Calculated properties

Fe8 Ga1 Sc3 (#160), Pt_Fe (site 2 of 4), x_Pt = 12.5% / PBEsol+DMFT / maximum dynamically screened moment of a d shell in the paramagnetic state: 1.167 μB / maximum equal-time d-shell moment: 2.076 μB
Pd12 Sr1 (#71), Cd_Pd (site 2 of 3), on 1 of 24 sublattice sites / r2SCAN-L (remark: doubtful: it includes the strain energy of another functional's geometry) / ΔE_sub: -1.27 eV
D024 TiPd3, Au_Ti (site 2 of 2), on 1 of 12 sublattice sites / PBEsol / near-Fermi-level density of states (DOS, window half-width ≈ 0.4 eV): 0.441 states/eV per atom
Ca1 La2 N1 Sb1 (#123), V_N^{×}, 40-atom supercell, referenced to the pure elements / PBEsol / defect formation energy: 3.64 eV
chalcopyrite cadmium germanium arsenide / HISS / calculated maximum bandgap in the neighbourhood of the Fermi energy: 0.907 eV / calculated electronic gap between occupied and empty levels: 0.907 eV; vs experimental value: band gap = 0.53 eV (0 K)
Al1 Ru6 Ti5 (001) surface (#71), 19.3 Å thick film / PBEsol / surface energy σ: 2.94 J/m2
Hf2 Se6 Zr1 (#12), nanosheet, 1 monolayer / r2SCAN+D3(BJ) / ionization potential (IP): 5.92 eV
CeScSb (I4/mmm) / HSE06 / magnetization M: 0.65 μB per atom